Crystal, Space group, System, Functional, Result
Ti4NiBe, P4/mmm, element: Be, "PET-OMat, harmonic (on a structure that the potential relaxed and DFT didn't)", "lowest optical phonon at Γ (negative if imaginary) by a learned potential 118 cm⁻¹; highest phonon at Γ without the LO shift by a learned potential 443 cm⁻¹; lowest phonon among the waves that double the cell (negative if imaginary) by a learned potential 60 cm⁻¹; most imaginary phonon (negative, or 0 if there is none) by a learned potential 0 cm⁻¹; top of the phonon spectrum by a learned potential 462 cm⁻¹; mean phonon frequency by a learned potential 222 cm⁻¹"
orthorhombic MnRbI3, Imma, -, r2SCAN, largest atomic moment 4.51 μB; magnetisation 0.00 T; lead of parallel spins over the best other order -43 meV per magnetic atom
tetragonal MnCsF4, P4/mbm, -, r2SCAN, density 4.32 g/cm³; energy above competing phases -4 meV/atom; cohesive energy 4.25 eV/atom
vacancy-ordered double perovskite HfCs2Br6, Fm-3m, -, r2SCAN, electronic permittivity by r2SCAN 3.19
trigonal In4Pt5U2, P-3m1, no spin, r2SCAN, volume 21 Å³ per atom
tetragonal Ir4EuSi3, P4/mmm, -, PBE, volume 16 Å³ per atom
hexagonal PtBa3Se5, P6_3/mcm, -, HSE06, calculated least direct gap 0.69 eV
tetragonal CuZrSiAs, P4/nmm, -, HSE06, calculated band gap 0.0 eV
triclinic Zn2B2O5, P-1, -, HSE06, calculated band gap 5.8 eV
orthorhombic ordered Cs0.75Li0.25Pb, Cmcm, -, HSE06, calculated band gap 0.9 eV
YZr2H7, I41md, -, r2SCAN, energy of formation -0.6 eV per atom
orthorhombic ErSCl, Pmmn, -, PBE, density 4.27 g/cm³; energy above competing phases -11 meV/atom
cubic AlMg3La4, Im-3m, -, r2SCAN, net moment 0.0 μB per atom
monoclinic Sb2SeS2, P2_1, -, r2SCAN+rVV10, volume 28 Å³ per atom
triclinic Fe2CuLiS4, P-1, transition: Néel, r2SCAN fit to orders, Curie-Weiss temperature by the fit to orders -1599 K
tetragonal ordered AlSb0.75As0.25, I-42m, -, r2SCAN+rVV10, energy of formation -0.3 eV per atom
orthorhombic Cu2SrSiSe4, Ama2, -, PBE, density 4.86 g/cm³; energy above competing phases -3 meV/atom; cohesive energy 3.71 eV/atom
monoclinic TiNi2Li2O5, Cm, -, r2SCAN+U, largest atomic moment 1.66 μB; magnetisation 0.00 T; lead of parallel spins over the best other order -15 meV per magnetic atom
tetragonal CuMn4V5, P4/mmm, -, r2SCAN, energy of formation -0.1 eV per atom
monoclinic MoCrRb2Cl6, C2/c, -, r2SCAN+U+rVV10, density 3.22 g/cm³; energy above competing phases 69 meV/atom
inverse Heusler GaCoFe2, -, -, r2SCAN, bulk modulus 172 GPa
tetragonal Mn2Na2OSe2, I4/mmm, transition: Néel, "r2SCAN+rVV10 fit to orders, mean field", mean-field Néel temperature by the fit to orders 414 K
K5AgAs2, P63/mmc, -, r2SCAN+rVV10, volume 34 Å³ per atom
Eu2PCl, R-3m, -, PBE, energy of formation -1.7 eV per atom
orthorhombic TiCu2I2Cl3, Cmcm, -, r2SCAN+rVV10, density 4.36 g/cm³; energy above competing phases 24 meV/atom; cohesive energy 3.57 eV/atom
orthorhombic AlFe2Y3Si2, Cmcm, -, r2SCAN, energy of formation -0.5 eV per atom
monoclinic BiPbRh4Sb2, Pm, no spin, r2SCAN, shear modulus 47 GPa; Young's modulus 124 GPa
monoclinic MoVF5, C2/c, -, a study of an altermagnet's splitting in HSE06 (with r2SCAN+U's k-mesh correction), mean altermagnetic splitting in HSE06 0.030 eV
GdMg4Pt3, Immm, -, r2SCAN, energy of formation -0.8 eV per atom
MgBe2As2, P-3m1, -, PBE, volume 16 Å³ per atom
Cs2SnGeBr6, Cm, -, r2SCAN+rVV10, energy of formation -1.3 eV per atom
rhombohedral MoCrF6, R-3, -, r2SCAN, largest atomic moment 2.34 μB; magnetisation 0.00 T; lead of parallel spins over the best other order -11.4 meV per magnetic atom